First-principles data

| formula | system | theory | remark | smallest bonded Ru–Al distance [Å] | longest Ru–Al bond [Å] | lower end of the Ru–Ru bond-length range [Å] | max. Ru-Ru bond distance [Å] | Ru–Cl(ads) bond length [Å] | Ru–Mo(ads) bond length [Å] |
|---|---|---|---|---|---|---|---|---|---|
| bare RuAl(110) | surface Ru atom (bonded to 6 Al and 4 Ru, and to 2 Cl and Mo of the adsorbate; 0.4 Å above the adsorbate-free surface's top heavy atom) beside intact adsorbed MoOCl4, coverage 1.00 per nm² | r2SCAN+rVV10 | at best metastable, as a reacted form is lower | 2.59 | 2.84 | 2.91 | 3.25 | 2.49 | 2.78 |